MgZr2ScRu2 (I4mm) by PET-MAD-S 1.6 (machine-learned potential) => G_VRH 49.65 GPa, Young's modulus (Voigt–Reuss–Hill average) 126.5 GPa, highest phonon frequency at q = 0 for the cell used in the calculation 279.7 cm⁻¹, enthalpy of mixing ΔH_mix from the P4/mmm end members MgSc3Ru2 and MgZr3Ru2 -27.14 meV per atom, Poisson's ratio (Voigt–Reuss–Hill average) 0.274, longitudinal acoustic velocity (polycrystalline average) 4.910 km/s
Rh-Zn compound Rh3Zn (P6_3/mmc), neutral V_Zn, 24-atom cell, Rh-rich growth conditions by DFT-PBEsol => energy of formation 2.3 eV